First-principles data

Within ωB97X-D3(BJ), the gas-phase ligand exchange BHBr₂ + BH₃ → 2 BH₂Br is found to have a bond length r(B–Br) (reactant 1, reacting bond) of 1.89 Å, a MBO of the reacting B–Br bond in reactant 1 of 1.34, an atomic charge of B in the first reactant from Hirshfeld population analysis of 0.12 e, a B–H bond length (reacting bond, second reactant) of 1.20 Å, a Mayer bond order of the reacting B-H bond in the second reactant of 0.98 and a q(B) (Hirshfeld, second reactant) of 0.18 e.